First-principles data

At the DFT (r2SCAN) level, FeIr (P4/mmm) (without spin polarization) shows a density ρ of 16.89 g/cc, an energy of cohesion of 5.59 eV per atom and a N(E_F) of 1.198 per eV per atom.
At the r2SCAN+rVV10 level, AgCd2AlS4 (Cmmm) shows a density ρ of 5.41 g/cc, an E_hull (compound itself excluded from the hull) of 95 meV/atom and an energy of cohesion of 3.48 eV per atom.
According to r2SCAN+U, Mn2TiO6 (P21) has a density ρ of 4.77 g/cc and an E_hull (compound itself excluded from the hull) of 12 meV/atom.
At the DFT (r2SCAN) level, Cu2AuGe (P21/m) shows a density ρ of 11.13 g/cc, an E_hull (compound itself excluded from the hull) of 58 meV/atom, an energy of cohesion of 3.75 eV per atom and a N(E_F) of 0.29 per eV per atom.
At the DFT (r2SCAN) level, MnCr5N3 (Cm) (without spin polarization) shows a density ρ of 7.02 g/cc, an energy of cohesion of 4.09 eV per atom and a N(E_F) of 1.017 per eV per atom.
According to DFT (r2SCAN), MoNi2Cu (I4/mmm) has a density ρ of 9.62 g/cc, an E_hull (compound itself excluded from the hull) of 138 meV/atom, an energy of cohesion of 4.61 eV per atom and a N(E_F) of 0.50 per eV per atom.
According to r2SCAN+U+rVV10, Sr3Co2O5Br2 (Cmce) has a density ρ of 5.22 g/cc and an E_hull (compound itself excluded from the hull) of 7 meV/atom.
According to DFT (r2SCAN), Ti2NiGe2 (P21/m) has a density ρ of 6.76 g/cc, an E_hull (compound itself excluded from the hull) of 72 meV/atom, an energy of cohesion of 5.00 eV per atom and a N(E_F) of 0.61 per eV per atom.
According to r2SCAN+rVV10, Ti2VTeSe4 (P-1) has a density ρ of 5.50 g/cc, an E_hull (compound itself excluded from the hull) of 35 meV/atom, an energy of cohesion of 4.65 eV per atom and a N(E_F) of 0.20 per eV per atom.
At the r2SCAN+rVV10 level, ZrIrS4 (P2/m) shows a density ρ of 5.75 g/cc, an energy of cohesion of 5.30 eV per atom and a N(E_F) of 0.143 per eV per atom.
According to r2SCAN+rVV10, Pb2TiO6 (Pbcn) has a density ρ of 8.39 g/cc, an E_hull (compound itself excluded from the hull) of 2 meV/atom and an energy of cohesion of 4.95 eV per atom.
According to DFT (r2SCAN), LiGdHfO4 (I-4m2) has a density ρ of 7.09 g/cc, an E_hull (compound itself excluded from the hull) of 159 meV/atom and an energy of cohesion of 6.62 eV per atom.